First-principles data

Crystal; Symmetry; System; Method; Remark; Result
orthorhombic ordered In₀.₂Al₀.₈Sb; Imm2, orthorhombic; Al vacancy, Wyckoff position 4d (0, 0.4, 1.0), growth conditions most favorable for the defect; r2SCAN+rVV10 with HSE06 band edges; further charges may be stable; "formation energy in the +1 charge state with the Fermi level at the valence band maximum 1.70 eV; formation energy in the 0 charge state with the Fermi level at the valence band maximum 2.30 eV; formation energy in the -1 charge state with the Fermi level at the valence band maximum 2.85 eV; formation energy in the -2 charge state with the Fermi level at the valence band maximum 3.49 eV; formation energy in the -3 charge state with the Fermi level at the valence band maximum 4.18 eV"
Cd3ZnTe4; I-42m; self-trapped electron; r2SCAN+rVV10; no self-trapped carrier was found; polaron self-trapping energy 0.00 eV
orthorhombic BaAl₄S₇; Pmn2₁, orthorhombic; substitutional Si impurity at the Al site, 4b site (0.12, 0.67, 0.4); r2SCAN with HSE06 band edges; -; "zero-phonon transition energy for hole capture by the q = 0 defect 2.97 eV; reorganisation energy λ for hole capture by a centre of charge 0 1.46 eV; mean phonon energy ħω for hole capture at q = 0 29 meV; lower bound on the Huang–Rhys factor S for hole capture in charge state 0 50.3; classical NMP hole-capture barrier (initial charge state 0) 0.39 eV; emission peak energy for radiative hole capture in charge state 0 1.51 eV"
K2Te3; Pnma; -; r2SCAN+rVV10 with HSE06 band edges; -; p-type pinning level above the valence band edge -0.53 eV
hexagonal Ti₂Sn(112̄0) surface; P6₃/mmc, hexagonal; top layer Ti₂Sn, then Ti₂Sn; DFT-r2SCAN; -; surface energy γ 1.5 J m⁻²
RuBrCl5; C2/c; -; r2SCAN+rVV10; -; V/N 25 A^3/atom
cubic CaTiF₆(111) surface; Fm3̄m, cubic; top layer a half layer of Ca, then 3 F; DFT-r2SCAN; -; surface energy γ 0.4 J m⁻²
4H-SiC; P6₃mc, hexagonal; substitutional Zn impurity at the C site, Wyck. 2b, frac. coords. 1/3 2/3 0.44; r2SCAN with HSE06 band edges; further charges may be stable; "zero-phonon transition energy for hole capture by the q = 0 defect 1.73 eV; reorganisation energy λ for hole capture by a centre of charge 0 0.34 eV; mean phonon energy ħω for hole capture at q = 0 79 meV; lower bound on the Huang–Rhys factor S for hole capture in charge state 0 4.3; classical NMP hole-capture barrier (initial charge state 0) 1.39 eV; emission peak energy for radiative hole capture in charge state 0 1.39 eV"
monoclinic BaPd₂SnBi(010) surface; P2₁/m, monoclinic; top layer BaPd₂SnBi, then BaPd₂SnBi; r2SCAN+rVV10; -; "Ba surface-atom displacement along the outward normal, referenced to the slab center -0.01 Å; Sn surface-atom displacement along the outward normal, referenced to the slab center 0.11 Å; Bi surface-atom displacement along the outward normal, referenced to the slab center 0.21 Å"
monoclinic K₃FeO₃(110) surface; C2/m, monoclinic; top layer O, then K, from the bulk band edges; r2SCAN+U; -; ionization energy 3.2 eV
monoclinic Sn₃Se₄(100) surface; C2/m, monoclinic; top layer a half layer of Sn, then 2 Se; r2SCAN+rVV10; -; directionally averaged tensile surface stress 0.6 N/m
UIrSi3; I4mm; (101) surface, ending in Si over Si and Ir; DFT-r2SCAN; -; work function φ 4.8 eV
monoclinic NaSbBr₄; C2/c, monoclinic; -; r2SCAN+rVV10; -; "energy cost of exfoliation per unit area (ΔE_exf) 12.1 meV/Å²; E_exf 49 meV per atom; ionisation energy I of the free-standing layer 6.96 eV; monolayer electron affinity χ 3.85 eV"
β-Ga₂O₃; C2/m, monoclinic; substitutional Si impurity at the Ga site adjacent to a substitutional Cl impurity at the O site; DFT-HSE06; shallow levels aren't counted; only thermodynamically stable charge state 2 e
HfZrO4; Pc; W on Hf's site next to a vacancy of Hf, an ordered alloy; DFT-r2SCAN; "W_Hf–v_Hf can rearrange into a lower defect; a level of W_Hf–v_Hf may be missing"; (−2/−3) triple acceptor level above the valence band 3.24 eV
tetragonal La₂IrO₅(210) surface; I4/m, tetragonal; top layer LaO, then IrO₃, from the bulk band edges; DFT-r2SCAN; -; ionization energy 4.2 eV
huntite-type YGa₃(BO₃)₄(101̄1) surface; R32, rhombohedral; top layer O, then O and B, from the bulk band edges; DFT-r2SCAN; -; conduction band minimum below the vacuum level 2.1 eV
cubic Y₂O₃; -; O interstitial adjacent to a substitutional Si impurity at the Y site; DFT-r2SCAN; the host may rearrange around Si_Y–O_i(+3); metastable (+3/+2) triple donor level above the valence band -0.04 eV
monoclinic ZrO₂; P2₁/c, monoclinic; substitutional Y impurity at the Zr site adjacent to a substitutional C impurity at the O site; PBE0; C_O–Y_Zr(+5) may not be converged; (+5/+3) transition level above the valence band 2.90 eV
monoclinic BaMo₃O₁₀; P2₁/c, monoclinic; substitutional La impurity at the Ba site; r2SCAN with HSE06 band edges; further charges may be stable; "(+1/0) donor level above the valence band 3.21 eV; (+1/0) donor level below the conduction band 0.55 eV"
cubic Zr₃SnO₈(111) surface; P4̄3m, cubic; top layer 3 O, then O, from the bulk band edges; DFT-HSE06; -; conduction band minimum below the vacuum level 2.2 eV
monoclinic LiN₃; C2/m, monoclinic; N vacancy, crystallographic site 2d, (x, y, z) = (0, 0.5, 0.5); r2SCAN with HSE06 band edges; -; "(+1/0) donor level above the valence band 3.39 eV; (+1/0) donor level below the conduction band 1.63 eV; (0/−1) acceptor level above the valence band 4.31 eV; (0/−1) acceptor level below the conduction band 0.71 eV"
Ca(H2PO2)2; C2/c; -; r2SCAN+rVV10; -; "energy cost of exfoliation per unit area (ΔE_exf) 12.6 meV/Å²; E_exf 21 meV per atom; ionisation energy I of the free-standing layer 6.66 eV; monolayer electron affinity χ 0.36 eV"
Bi2O2(TeO3); Aem2; interstitial O; r2SCAN+rVV10 with HSE06 band edges; further charges may be stable; "zero-phonon transition energy for hole capture by the q = -2 defect 1.72 eV; reorganisation energy λ for hole capture by a centre of charge -2 0.90 eV; mean phonon energy ħω for hole capture at q = -2 28 meV; classical NMP hole-capture barrier (initial charge state -2) 0.19 eV; emission peak energy for radiative hole capture in charge state -2 0.82 eV; 300 K emission peak width (FWHM) for capture of a VBM hole by the -2 charge state 0.53 eV"